First-principles data

* Si6CSn3Ge2 in C2: SevenNet-0 (machine-learned potential) formation energy 0.22 eV per atom
* HfN in P63/mmc: r²SCAN a-axis lattice constant 3.143 angstrom, c-axis length 5.429 angstrom
* YLa2MgO in P4/mmm, sulfur-on-oxygen substitution, 1 out of 6: GGA-PBEsol energy of substitution 2.48 eV
* RuMgO4 in P2/c: GGA-PBEsol (remark: without LO-TO splitting) highest Γ-point phonon frequency 794 cm^-1
* AuPd2Pt9 in P4/mmm, zinc-on-platinum substitution (site 3 of 4), 1 out of 36: r2SCAN+rVV10 (remark: doubtful: it includes the strain energy of another functional's geometry) energy of substitution -1.33 eV
* Co2NiCu in P3m1: vdW-DF-C09 total magnetic moment per atom 0.91 μB per atom
* Ga2Co4Ca3 in C2/m: PET-OMat-S (machine-learned potential) formation energy -0.17 eV per atom
* BaIrPdIn2 in P4/nmm: GGA-PBEsol (remark: without LO-TO splitting) highest Γ-point phonon frequency 174 cm^-1